Q: What does r2SCAN+U give for FeK3O4 (space group Pnma)?
A: The energy separation between the spin-up and spin-down valence band maxima is 1.19 eV and the absolute difference between majority- and minority-spin CBM energies is 1.22 eV.

Task: estimate the r2SCAN+rVV10 result for Pm3CeRb4S8 (space group R-3m).
Answer: energy separation between the spin-up and spin-down valence band maxima 1.94 eV and absolute difference between majority- and minority-spin CBM energies 0.03 eV

Q: What does r2SCAN+rVV10 give for Pu2NpRb3Se6 (space group C2/m)?
A: The energy separation between the spin-up and spin-down valence band maxima is 1.41 eV and the absolute difference between majority- and minority-spin CBM energies is 0.98 eV.

Q: What does r2SCAN+rVV10 give for EuFr2Cl4 (space group I4/mmm)?
A: The energy separation between the spin-up and spin-down valence band maxima is 4.56 eV and the absolute difference between majority- and minority-spin CBM energies is 0.05 eV.

Task: estimate the r2SCAN+U result for PuLiK2Cl6 (space group P21/c).
Answer: energy separation between the spin-up and spin-down valence band maxima 1.89 eV and absolute difference between majority- and minority-spin CBM energies 1.68 eV

Task: estimate the r2SCAN+rVV10 result for UY2Na3Se6 (space group C2/m).
Answer: energy separation between the spin-up and spin-down valence band maxima 2.07 eV and absolute difference between majority- and minority-spin CBM energies 0.18 eV

Q: What does r2SCAN+rVV10 give for NbLiRbCl6 (space group P-31c)?
A: The energy separation between the spin-up and spin-down valence band maxima is 2.60 eV and the absolute difference between majority- and minority-spin CBM energies is 0.44 eV.

Task: estimate the r2SCAN+U result for MnFe3Sn2P6O24 (space group R3).
Answer: energy separation between the spin-up and spin-down valence band maxima 1.65 eV and absolute difference between majority- and minority-spin CBM energies 0.06 eV

Q: What does r2SCAN+rVV10 give for C18H22CuN4O6 (space group P-1)?
A: The energy separation between the spin-up and spin-down valence band maxima is 0.63 eV and the absolute difference between majority- and minority-spin CBM energies is 0.86 eV.

Task: estimate the r2SCAN+U result for TcNiBi2O6 (space group P21/c).
Answer: energy separation between the spin-up and spin-down valence band maxima 0.93 eV and absolute difference between majority- and minority-spin CBM energies 0.73 eV

Q: What does r2SCAN+U give for UGaKBr6 (space group P-31c)?
A: The energy separation between the spin-up and spin-down valence band maxima is 0.25 eV and the absolute difference between majority- and minority-spin CBM energies is 0.98 eV.

Task: estimate the r2SCAN+rVV10 result for U2PaRb2Se6 (space group C2/m).
Answer: energy separation between the spin-up and spin-down valence band maxima 2.15 eV and absolute difference between majority- and minority-spin CBM energies 0.46 eV

Q: What does r2SCAN+U give for Cs2VH4F10 (space group P21/c)?
A: The energy separation between the spin-up and spin-down valence band maxima is 2.52 eV and the absolute difference between majority- and minority-spin CBM energies is 0.75 eV.

Q: What does r2SCAN+U give for TiK3F6 (space group P-1)?
A: The energy separation between the spin-up and spin-down valence band maxima is 4.61 eV and the absolute difference between majority- and minority-spin CBM energies is 0.64 eV.

Task: estimate the r2SCAN+rVV10 result for UCa2Rb3S6 (space group C2/m).
Answer: energy separation between the spin-up and spin-down valence band maxima 0.69 eV and absolute difference between majority- and minority-spin CBM energies 0.40 eV

Task: estimate the r2SCAN+U result for Rb3Mg2PuCl9 (space group P-3m1).
Answer: energy separation between the spin-up and spin-down valence band maxima 4.73 eV and absolute difference between majority- and minority-spin CBM energies 0.17 eV

Task: estimate the r2SCAN meta-GGA result for TiIn3Mg2S8 (space group R-3m).
Answer: energy separation between the spin-up and spin-down valence band maxima 1.30 eV and absolute difference between majority- and minority-spin CBM energies 0.19 eV

Task: estimate the r2SCAN+rVV10 result for C8H14Cl4CuN4S2 (space group P-1).
Answer: energy separation between the spin-up and spin-down valence band maxima 0.01 eV and absolute difference between majority- and minority-spin CBM energies 2.99 eV

Task: estimate the r2SCAN+U result for Rb2UI2Cl4 (space group I4/mmm).
Answer: energy separation between the spin-up and spin-down valence band maxima 0.63 eV and absolute difference between majority- and minority-spin CBM energies 0.92 eV

Q: What does r2SCAN+U give for CeCaNaCl6 (space group P-31c)?
A: The energy separation between the spin-up and spin-down valence band maxima is 1.96 eV and the absolute difference between majority- and minority-spin CBM energies is 0.81 eV.

Q: What does r2SCAN+rVV10 give for PaGaRbBr6 (space group P-31c)?
A: The energy separation between the spin-up and spin-down valence band maxima is 1.44 eV and the absolute difference between majority- and minority-spin CBM energies is 0.40 eV.

Q: What does r2SCAN+rVV10 give for Rb3Sc2US6 (space group C2/m)?
A: The energy separation between the spin-up and spin-down valence band maxima is 2.29 eV and the absolute difference between majority- and minority-spin CBM energies is 0.18 eV.

Q: What does r2SCAN+U give for FeNa2TeO6 (space group R3)?
A: The energy separation between the spin-up and spin-down valence band maxima is 0.94 eV and the absolute difference between majority- and minority-spin CBM energies is 1.27 eV.

Q: What does r2SCAN+U+rVV10 give for TiPbTlBr6 (space group P1)?
A: The energy separation between the spin-up and spin-down valence band maxima is 0.79 eV and the absolute difference between majority- and minority-spin CBM energies is 0.57 eV.